DFT results

[HSE06] Cu3AsSe3S (Cm): net spin moment = 0.00 μB/atom
[r²SCAN+rVV10] YAgTe2 (P-421m): G = 23 GPa, tensile modulus = 59 GPa
[Boltzmann equation in r²SCAN+rVV10] Bi4In2S9 (P-3c1): Wigner coherence term as a fraction of the total lattice thermal conductivity at 300 K (r2SCAN, Boltzmann transport) = 33.46 %, max-to-min anisotropy ratio of the phonon thermal conductivity at 300 K from r²SCAN BTE calculations = 1.17, κ_lat along the lowest-conductivity axis (T = 300 K, BTE, r²SCAN) = 1.22 W m-1 K-1, average frequency-normalised phonon linewidth at 300 K (Boltzmann transport, r2SCAN) = 5.36 %, r2SCAN BTE lattice thermal conductivity at 300 K, averaged over x, y and z = 1.29 W m-1 K-1
[r²SCAN with independent particles and HSE06's gap, at 589 nm] Ga2SeS (P3m1): double refraction at 589 nm (if that is longer than the direct-gap wavelength) = 0.005, refractive index at 589 nm (for photon energies below the direct gap) = 2.99
[r²SCAN] MgZn4O5 (Cmc21): formation energy from the elements = -1.88 eV per atom
[r²SCANh] CuHgMn2O6 (C2/m): atomic volume = 12.8 Å³ per atom
[r²SCAN+U] trirutile CoSb2O6: density ρ = 6.50 g/cc, signed distance to the hull of all other phases (positive above) = -136 meV atom⁻¹
[isotropic Eliashberg theory in r²SCAN] Ti3VC4 (R-3m), spin-orbit: if heavy: isotropic Eliashberg T_c = 2.4 K
[r²SCAN] DyFe5B2 (Immm), (013)-oriented surface: workfunction = 3.79 eV
[r²SCAN] MnCo2In2 (Immm): formation energy from the elements = 0.08 eV per atom
[r²SCAN] Hf3CoGe3 (C2/m), (001)-oriented surface, NM calculation: surface energy = 1.56 J m-2
[phonons at Γ and the response to a field (r²SCAN)] wurtz-stannite Ag2CdSnS4: static dielectric constant ε_s (AMSET input) = 9.5, effective PO phonon energy ħω_PO = 29 meV